crystal	space group	case	theory	remark	result
pristine Ru(0001)	-	one impact of a neutral 50 eV Ar atom, normal incidence, impact parameters 1.49 and 1.54 Å to two top-layer Ru atoms, slab at 0 K, depth measured from the topmost host atom, positive inward	r2SCAN molecular dynamics	one trajectory, not a mean	projectile KE after 29 fs 16.20 eV; projectile KE after 86 fs 0.64 eV; projectile KE after 155.6 fs 2.58 eV; projectile KE after 220.6 fs 4.50 eV; projectile KE after 261.3 fs 4.83 eV
interstitial carbon near the interface between amorphous Al$_2$O$_3$ and the underlying amorphous InGaZn$_4$O$_7$	-	3.5 Å into the amorphous InGaZn4O7 from interface 2, bonded to 3 O at charge +4, bonded to 1 In + 2 O at charge +2	HISS	one site in one model; one charge is only metastable; the glass itself may hold the carrier; includes a wider rearrangement of the stack; not converged with the cell's size; the same calculation in HSE06 missed its lab check	E(+4/+3) − E$_V$, with E$_V$ of amorphous InGaZn$_4$O$_7$ 3.66 eV
excess Zn atom in non-crystalline Y$_2$O$_3$	-	charge state +2, averaged over cells	r2SCAN+rVV10 on r2SCAN geometries	not checked against measurements; a learned potential made the glass; a lower path may be missing; the glass settles at the lowest site, which raises the barrier	activation barrier for moving 10 Å from the ground-state site 3.34 eV
Ru at the Σ17 (410)[001] symmetric-tilt GB of fcc Cu	-	on Cu sites, solute coverage 1.26 atoms/nm²	PBEsol + Landauer transport	the same calculation in r2SCAN missed its lab check on pure metals' clean boundaries; what a magnetic solute adds depends strongly on the functional; the functionals differ on the solute's moment; may not be converged; its magnetic state is unsure	RA of the spin-up channel alone 0.605 fΩ m²; specific resistance for spin-down electrons 0.605 fΩ m²
amorphous GeO$_2$ network	-	reaction Ge-O + HCl → Ge-Cl + H-O of one molecule with one Ge-O bond, one scissile bond of 1.75 Å selected for a low-lying transition state, with 4 O around the target Ge and 2 Ge around the leaving O, whose other bond is at 119° to it	r2SCAN+rVV10	a learned potential made the glass; other bonds change too; the highest of 3 saddles; rough, as the saddle's unstable mode wasn't resolved; a higher saddle may lie on the way	zero-point energy (ZPE) contribution to the transition state energy, referenced to the isolated molecule and the empty glass 0.04 eV
a-InGaZnO (In:Ga:Zn = 5:1:6)	-	O atom (bonded to 3 In and 1 Zn at 2.04 to 2.36 Å), defect-free, melt-quenched sample 7	DFT-r2SCAN	such values missed their lab check; a learned potential made the glass; the sign means little, as η is near 1	¹⁷O quadrupolar coupling constant C_Q -2.56 MHz; EFG tensor asymmetry 0.92
bare monoclinic HfO2(-111)	-	reaction TiCl4 → TiCl3* + Cl* (dissociative adsorption), 1.31 nm² cell	r2SCAN+rVV10	charges from the smooth valence density	Σq_Bader over the gas-derived atoms at the TS -0.28 e; Q$_{Bader}$ (gas-derived atoms, adsorbed products) -0.30 e
reaction Ru(tmm)(CO)3* → Ru(CO)3* + tmm* on Al/Ru-terminated RuAl(110)	-	tmm: trimethylenemethane	RPBE//rev-vdW-DF2	this method puts whole depositions too far uphill; a pose with a barely broken bond is lower	energy change of the surface reaction, each species adsorbed on its own -0.86 eV
WC	P-6m2	Ta migration by the vacancy mechanism, on W's site, paired with a vacancy of W	DFT-r2SCAN	not checked against measurements; activation energies built on it missed their lab check	migration energy in the (001) plane 3.98 eV; upper-bound activation energy for migration in three dimensions 4.09 eV; highest transition-state energy among the impurity hops, referenced to the ground-state impurity–vacancy complex 3.17 eV
amorphous indium zinc oxide with an atomic In:Zn ratio of 1:2	-	In atom (bonded to 5 O at 2.07 to 2.51 Å), defect-free, melt-quenched sample 6	HSE06 on r2SCAN geometries	such values missed their lab check, which had only other elements; a learned potential made the glass	¹¹⁵In quadrupole coupling C_Q (eQV_zz/h) -153 MHz
ordered Hf$_{0.5}$Zr$_{0.5}$O$_2$	Pc	point defect $\mathrm{Al_{Zr}}$, net magnetization 1 μB (q = 0), 0 μB (q = -1)	DFT-r2SCAN	the same atoms are lower as another defect	generalised configuration coordinate offset ΔQ between the 0 and -1 charge states 2.75 amu^½ Å; maximum atomic displacement between charge states 0 and -1 0.18 angstrom
cubic BN (F-43m) with C at 3.12% of the N positions and a dopant density of 2.7 × 10²¹ /cm³	-	periodic impurity array (q = 0), undoped r2SCAN latt. params., site sym. -43m, w/o SOC	HSE06 on r2SCAN geometries	this method missed its lab check; another form is close in energy, and other methods may prefer it	calculated ΔE$_g$ (undoped host, same hole density, jellium background) -0.022 eV; optical mass of the pristine host at the same hole density with compensating jellium 0.692 m_0; unscreened Drude plasma frequency of the pure host with equivalent jellium-compensated hole doping 2.30 eV